DFT results

- clean (0001) facet of Ru, reaction Rh(acac)3 → C15H20O6Rh* + H* (by C-H scission; Rh(acac)3 = tris(acetylacetonato)rhodium) at a full inhibitor layer of (dimethylamino)trimethylsilane (bound by SiMe3(NMe2) → SiC5H14N* + ½ H2; 1.9 per nm²), less one molecule per cell,, cell footprint 1.57 nm², gas pressure set to 10 Pa: transition-state theory on r2SCAN+rVV10 (remark: not checked against measurements; a higher saddle may lie on the way; an unconfirmed saddle; assumes that the H is carried off; with estimated vibrations) log10 of the net rate per site in s⁻¹, ignoring competing reactions (150 °C) 4.1, log10 of the net rate per site in s⁻¹, ignoring competing reactions (250 °C) 4.1, log10 of the net rate per site in s⁻¹, ignoring competing reactions (350 °C) 4.0
- bare cubic TaN(100), distorted, reaction MoO2Cl2 → MoO2Cl* + Cl* at a full inhibitor layer of bis(dimethylamino)dimethylsilane (bound by SiMe2(NMe2)2 → SiC4H12N* + C2H6N*; 1.3 per nm²), 1.54 nm² cell, gas at 10 Pa: transition-state theory on optB88-vdW//r2SCAN+rVV10 (remark: not checked against measurements; from a constrained structure, not a true saddle; its electronic state is in doubt; the ideal slab's distortion is peculiar to this cell; with estimated vibrations) log10 of the net rate per site in s⁻¹, ignoring competing reactions (250 °C) 4.2, log10 of the net rate per site in s⁻¹, ignoring competing reactions (400 °C) 4.2, log10 of the net rate per site in s⁻¹, ignoring competing reactions (550 °C) 4.1
- bare a-Al$_2$O$_3$, reaction [C6H6N]* + HfCl4 → Cl* + [C6H6N]HfCl3 at a full inhibitor layer of aniline (bound by aniline → C6H6N* + H*; 2.7 per nm²), less one molecule per cell,, cell footprint 1.11 nm², gas pressure set to 10 Pa: transition-state theory on optB88-vdW//r2SCAN+rVV10 (remark: not checked against measurements; from a constrained structure, not a true saddle; one patch of a glass that a learned potential made; the products lie above the transition state; with estimated vibrations) log10 of the net rate per site in s⁻¹, ignoring competing reactions (150 °C) -7.3, log10 of the net rate per site in s⁻¹, ignoring competing reactions (250 °C) -3.2, log10 of the net rate per site in s⁻¹, ignoring competing reactions (350 °C) -0.7
- (0001) surface of wurtzite CoO bearing 5.7 bridging OH groups per square nanometre, representing cobalt native oxide, reaction C4H9O3P* + H* + H2O → BuPO3H2 + OH* at a full inhibitor layer of butylphosphonic acid (bound by BuPO3H2 → PC4H10O3* + H*; 2.8 per nm²), cell footprint 1.40 nm², gas pressure set to 10 Pa: transition-state theory on rev-vdW-DF2//r2SCAN+rVV10 (remark: r2SCAN+rVV10 missed its lab check on layers' densities and losses; a higher saddle may lie on the way; an unconfirmed saddle; includes a rearrangement of the surface; other bonds change too; the loss may only thin the layer; this method nearly closes the oxide's gap; with estimated vibrations) log10 of the net rate per site in s⁻¹, ignoring competing reactions (150 °C) -8.5, log10 of the net rate per site in s⁻¹, ignoring competing reactions (250 °C) -5.5, log10 of the net rate per site in s⁻¹, ignoring competing reactions (350 °C) -4.0, log10 of the net rate per site in s⁻¹, ignoring competing reactions (450 °C) -2.9
- bare amorphous HfO2, reaction RuCp2 → Ru(C5H5)* + C5H5* (RuCp2 = bis(cyclopentadienyl)ruthenium), 1.19 nm² cell, gas at 10 Pa: transition-state theory on optB88-vdW//r2SCAN+rVV10 (remark: r2SCAN+rVV10 missed its lab check on sticking probabilities; an approximate top, which may be no true saddle; one patch of a glass that a learned potential made; the product can fall back, so it assumes a further step that takes 1 s) log10 of the net rate per site in s⁻¹, ignoring competing reactions (150 °C) -7.1, log10 of the net rate per site in s⁻¹, ignoring competing reactions (250 °C) -6.8, log10 of the net rate per site in s⁻¹, ignoring competing reactions (350 °C) -7.8, log10 of the net rate per site in s⁻¹, ignoring competing reactions (450 °C) -8.5
- bare Mo(110), reaction [C6H5N]H* + Ta(NtBu)(NMe2)3 → [C6H5N]Ta(NtBu)(NMe2)2* + HNMe2 (Ta(NtBu)(NMe2)3 = (tert-butylimido)tris(dimethylamido)tantalum) at a full inhibitor layer of aniline (bound by aniline → C6H6N* + ½ H2; 2.6 per nm²), 1.54 nm² cell, gas at 10 Pa: transition-state theory on rev-vdW-DF2//r2SCAN+rVV10 (remark: not checked against measurements; with estimated vibrations) log10 of the net rate per site in s⁻¹, ignoring competing reactions (150 °C) -14.4, log10 of the net rate per site in s⁻¹, ignoring competing reactions (250 °C) -12.9, log10 of the net rate per site in s⁻¹, ignoring competing reactions (350 °C) -11.8
- amorphous MoO$_3$ with 4.1 OH/nm² (model of the native oxide on Mo), reaction Mo(C6H6)2 → Mo(C6H6)* + C6H6, cell footprint 1.46 nm², gas pressure set to 10 Pa: transition-state theory on HSE06-D3(BJ)//r2SCAN+rVV10 (remark: r2SCAN+rVV10 missed its lab check on sticking probabilities; a higher saddle may lie on the way; a lower path may exist; a structure isn't fully relaxed; from a constrained structure, not a true saddle; its electronic state is in doubt; one patch of a glass that a learned potential made; other bonds change too; the path was followed in a higher electronic state; with estimated vibrations) log10 of the net rate per site in s⁻¹, ignoring competing reactions (150 °C) 0.2, log10 of the net rate per site in s⁻¹, ignoring competing reactions (250 °C) 3.0, log10 of the net rate per site in s⁻¹, ignoring competing reactions (350 °C) 4.1, log10 of the net rate per site in s⁻¹, ignoring competing reactions (450 °C) 4.1
- methylated amorphous SiO2 (a model of SiOCH), with 2.8 Si-CH3 and 1.4 OH per nm², carrying the product of O-H* + Mo(cht)(CO)3 → O-Mo(CO)3(cht·H)*, reaction Mo(CO)3(cht·H)* + H2 → MoH(CO)3* + cht·H2, cell footprint 1.45 nm², gas pressure set to 10 Pa: transition-state theory on rev-vdW-DF2//r2SCAN+rVV10 (remark: not checked against measurements; a higher saddle may lie on the way; one patch of a glass that a learned potential made; the precursor's own reaction is doubtful; the slab may have a lower form; with estimated vibrations) log10 of the net rate per site in s⁻¹, ignoring competing reactions (150 °C) -9.6, log10 of the net rate per site in s⁻¹, ignoring competing reactions (250 °C) -7.4, log10 of the net rate per site in s⁻¹, ignoring competing reactions (350 °C) -5.8, log10 of the net rate per site in s⁻¹, ignoring competing reactions (450 °C) -4.7